Computed values

formula  space group  case  functional  remark  result
P at the coincidence interface of Ir(111) with bcc Ta(110)  -  area per solute 0.77 nm², surface cell ratio 6:5, relative rotation 19.5°, residual Ta strain 0.8% / -1.3%  RPBE  not checked against measurements; an idealized interface, with no sites tried inside the Ta  solute segregation energy to the lowest-energy site from a substitutional site in bulk Ir (negative if bound) -1.24 eV
process CdS(g) + e⁻ → Cd⁺(g) + S(g) + 2e⁻  -  -  B2GP-PLYP-D3(BJ)//ωB97X-D3(BJ)  not checked against measurements  0 K thermochemical limit for the reaction 9.84 eV
methylated amorphous SiO2 with 2.8 Si-CH3/nm² and 1.4 OH/nm² (model of SiOCH)  -  reaction O-[C3H9Si]* + Ru(EtCp)(dmpd) → O-Ru(EtCp)* + [C3H9Si]dmpd (Ru(EtCp)(dmpd) = (2,4-dimethylpentadienyl)(ethylcyclopentadienyl)ruthenium) at a full inhibitor layer of (dimethylamino)trimethylsilane (bound by SiMe3(NMe2) + H* → SiC3H9* + C2H7N; 0.7 per nm²), 1.45 nm² slab cell, gas phase at 10 Pa  transition-state theory on HSE06-D3(BJ)//r2SCAN+rVV10  not checked against measurements; one patch of a glass that a learned potential made; the slab may have a lower form; with estimated vibrations  log10 k_fwd (k_fwd in s⁻¹, adsorbed reactant) at 250 °C -19.2
dimerized Si(100) (2×1) carrying 0.8 Cl atoms/nm² on former H sites of an adlayer of one H per dimer atom  -  recoil ejection of SiCl from the surface, COM kick to SiCl along the outward normal, E_recoil = 9.692 eV, 3 Si-Si bonds to slab, group's Si at depth 1.94 Å from topmost atom, A_cell = 1.18 nm², T = 0 K, one run  r2SCAN molecular dynamics  -  normal component of the SiCl kinetic energy after 9.64 fs 8.72 eV; normal component of the SiCl kinetic energy after 20.01 fs 6.65 eV; normal component of the SiCl kinetic energy after 33.35 fs 4.25 eV; normal component of the SiCl kinetic energy after 48.57 fs 2.86 eV; normal component of the SiCl kinetic energy after 66.17 fs 2.06 eV; normal component of the SiCl kinetic energy after 88.17 fs 1.34 eV
elementary step MoO2Br2* → MoOBr2* + O* on O-covered Mo(110) with 8.0 preadsorbed O atoms per nm²  -  simulation cell of 1.12 nm² in the surface plane  optB88-vdW//rev-vdW-DF2  the same calculation in rev-vdW-DF2 missed its lab check on clean surfaces' barriers; the layer rearranges into a higher form than its reference, and a lower one may exist; it may split as it lands; the barrier may be far too high, as the path may not begin at the reactant's lowest pose; the saddle has no imaginary mode on a rigid slab  transition-state energy relative to the adsorbed reactant 0.48 eV
the reactant complex of the gas-phase abstraction Ti(N(CH3)2)4 + H → Ti(CH3NCH2)(N(CH3)2)3 + H2  -  doublet  ωB97X-D3(BJ)  -  sum of atomic spin populations over the first reactant 0.80
cubic (B1) GaN with 6.25% Mg on the cation sublattice and 2.08% compensating vacancies on the N sublattice  -  0 GPa, Ga45Mg3N47 quasirandom supercell, single configuration  r²SCAN  the same calculation in r2SCAN+rVV10 missed its lab check  energy relative to the wurtzite phase 788.7 meV per formula unit
ordered ZnSe0.25S0.75  P-43m  antimony at the selenium position, alloy with ordered site occupancies  DD-RSH-CAM  a further charge may be stable; this method missed its lab check  highest thermodynamically stable charge state 5 e; lowest stable net charge -1 e